OFR2 gives rhombohedral Al₉LaCa₂ [R3̄m] an average DOS within approximately ±0.4 eV of the Fermi level of 0.456 states/eV per atom. r2SCAN+rVV10 predicts that trigonal Al₃PdFe₂ [P3̄m1] has an average DOS within approximately ±0.4 eV of the Fermi level of 0.483 states/eV per atom and a ΔE_mix vs. Pm3̄m FeAl and Pm3̄m PdAl of -8.079 meV per atom. MS2 gives B1 zirconium monocarbide an average DOS within approximately ±0.4 eV of the Fermi level of 0.146 states/eV per atom. r2SCAN+SOC predicts that Pt3VSe2Te6 [P3m1] has an average DOS within approximately ±0.4 eV of the Fermi level of 0.495 states/eV per atom, a largest on-site spin moment of 1.701 μ_B and a maximum absolute site-resolved orbital moment m_orb of 0.009 μ_B. HSEsol predicts that Mg2Cu3PtZn6 [Imm2] has an average DOS within approximately ±0.4 eV of the Fermi level of 0.289 states/eV per atom. optB88-vdW predicts that trigonal V₄W₂C₅Si [P3m1] has an average DOS within approximately ±0.4 eV of the Fermi level of 0.649 states/eV per atom. WC gives orthorhombic PdNb₄ [Fmmm] an average DOS within approximately ±0.4 eV of the Fermi level of 0.995 states/eV per atom. r²SCAN predicts that Y2Zr2ZnCd3 [I4mm] has an average DOS within approximately ±0.4 eV of the Fermi level of 0.796 states/eV per atom, a maximum phonon frequency at Γ (simulation cell) of 184.5 cm⁻¹ and a ΔE_mix vs. P4/mmm YZrZn₂ and P4/mmm YZrCd₂ of 15.37 meV per atom. LDA predicts that monoclinic Ta₄Ge₃P [C2] has an average DOS within approximately ±0.4 eV of the Fermi level of 0.711 states/eV per atom. MN15-L predicts that RuIrO4 [Cmmm] has an average DOS within approximately ±0.4 eV of the Fermi level of 0.431 states/eV per atom. LDA predicts that trigonal Pt₃WS₈ [P3̄m1] (remark: doubtful: it relaxed to a cell whose proportions differ from the given one's by over 8%) has an average DOS within approximately ±0.4 eV of the Fermi level of 0.218 states/eV per atom. AM05 gives monoclinic ordered HfSi₀.₇₅Ge₀.₂₅ [Pm] an average DOS within approximately ±0.4 eV of the Fermi level of 0.270 states/eV per atom and a ΔE_mix vs. Pnma HfSi and Pnma HfGe of 5.519 meV per atom. PBEsol predicts that Ca2AlF8 [C2/m] (+1.5% shear strain between [100] and [010]) has an average DOS within approximately ±0.4 eV of the Fermi level of 1.066 states/eV per atom, an E(ε) − E(0) of 0.141 meV per atom and a shearing stress of 0.239 GPa. HISS gives HfMoGe [Pnma] (-0.5% biaxial strain in the (010) plane) an average DOS within approximately ±0.4 eV of the Fermi level of 0.284 states/eV per atom, an E(ε) − E(0) of 0.682 meV per atom and an average in-plane stress (σxx + σyy)/2 (tensile > 0) of -1.389 GPa. OFR2 gives tetragonal TaHfO₄ [I4₁md] (on the lattice of HfVO4) an average DOS within approximately ±0.4 eV of the Fermi level of 0.438 states/eV per atom. r²SCAN gives Hf2ZrN [C2] an average DOS within approximately ±0.4 eV of the Fermi level of 0.504 states/eV per atom, a maximum phonon frequency at Γ (simulation cell) of 516.3 cm⁻¹ and a ΔE_mix vs. P6322 Hf₃N and P6322 Zr₃N of 1.903 meV per atom.